LAK on r2SCAN geometries predicts that an O atom (bonded to 4 In; 2.91 Å from the defect) at interstitial H (charge -1; as a hydroxyl; nearest metals Zn at 2.3 Å, In at 2.6 Å, In at 2.8 Å, Zn at 2.9 Å and In at 2.9 Å) in In-Ga-Zn oxide (amorphous, 5:1:6 metal atomic ratio) (remark: such values missed their lab check; a learned potential made the glass; it may ionize in a larger cell; metals trap two of the electrons, and in HSE06 such forms are almost never as stable as charge +1) has a quadrupole coupling C_Q of ¹⁷O of -3.30 MHz.
DFT (r2SCAN) gives interstitial H in a stack with an a-HfO2 dielectric and Pt(111) top and bottom electrodes (d = 1.9 Å from the electrode's outermost plane, interface 1, 9.9×10¹³ cm^-2) (remark: one site in one model) a number of Bader electrons that the electrode gains from the defect of 0.45, a length of the H atom's shortest bond, to O of 0.990 Å and a Bader charge of the H atom of 0.56 e.
r2SCAN+rVV10//rev-vdW-DF2 gives the reaction RhF6(g) + 2 NH3(g) → Rh(s) + N2(g) + 6 HF(g) (remark: this method missed its lab check, putting depositions too far uphill) an electronic reaction energy of -5.31 eV, a reaction free energy with each gas at 1 bar (200 °C) of -8.22 eV, a reaction free energy with each gas at 1 bar (300 °C) of -8.77 eV and a reaction free energy with each gas at 1 bar (400 °C) of -9.33 eV.
hybrid DFT (HSE06) predicts that interstitial tantalum in diamond cubic Si (Fd-3m) (charge +1, spin 1, about C3v symmetry, nucleus: Si with 4 Si at 2.33 to 2.44 Å and 1 Ta at 2.49 Å, 2.49 Å from the atom with the most spin, mean of 3 alike) (remark: the ground state is unsure; sensitive to the k-mesh; the isotropic part lacks core polarization) has a principal ²⁹Si hyperfine value (smallest in size) of 10.0 MHz, a principal ²⁹Si hyperfine value (middle in size) of 10.6 MHz and a principal ²⁹Si hyperfine value (largest in size) of 12.8 MHz.
r2SCAN-D4/SMD//B3LYP-D4 predicts that the aqueous reaction H2O + H8O7Si5 (SMILES O[Si]12O[SiH2]O[SiH](O[SiH2]O1)O[SiH2]O2) → H10O8Si5 (SMILES O[SiH2]O[SiH]1O[SiH2]O[Si](O)(O)O[SiH2]O1) (undissociated solutes at 1 mol L⁻¹ in pure water, no explicit solvent molecules) (remark: checked against only a few measurements) has a Gibbs energy of reaction at 25 °C of 13.5 kJ/mol.
ωB97X-D3(BJ) gives the gas-phase protolysis MoF6 + HCOOH → Mo(HCOO)F5 + HF a Mo-F distance (reacting bond in the first reactant) of 1.82 Å, a Mo-F Mayer bond order (reacting bond in the first reactant) of 0.97, a Hirshfeld charge on the Mo in the first reactant of 1.15 e, a H-O distance (reacting bond in the second reactant) of 0.97 Å and a H-O Mayer bond order (reacting bond in the second reactant) of 0.95.
PBE0-D3(BJ) on r2SCAN+rVV10 geometries predicts that the reaction Si-O + HF → Si-F + H-O of one molecule with one Si-O bond in Zn2SiO4 (amorphous) (at a representative 1.63 Å Si–O bond, with the attacked Si coordinated by 4 O, and the leaving O by 1 Si and 2 Zn at 122° and 129° to that bond) (remark: the same calculation in r2SCAN+rVV10 missed its lab check on reaction energies; a learned potential made the glass; other bonds change too; the search is unsure in glasses with a metal) has a reaction energy (from the free gas and the empty glass, negative if favourable) of -0.31 eV.
r2SCAN+rVV10 predicts that monoclinic (P21/c) HfO2 with Mg on 3.12% of the cation sites and compensating vacancies on 1.56% of the O sites (clamped to the polar phase's (111) plane at +1% biaxial strain, in its own lowest orientation, one quasi-random Hf31MgO63 cell) (remark: not checked against measurements) has a mean static permittivity (at fixed strain) of 18.0, a static permittivity normal to the film (at fixed strain, with its long axis at about 55° to the film's normal, its twofold axis at about 55° to the film's normal and the normal within its obtuse angle) of 19.7, a mean optical permittivity of 4.67, a lowest principal static permittivity (at fixed strain) of 15.7, a middle principal static permittivity (at fixed strain) of 18.5 and a highest principal static permittivity (at fixed strain) of 19.9.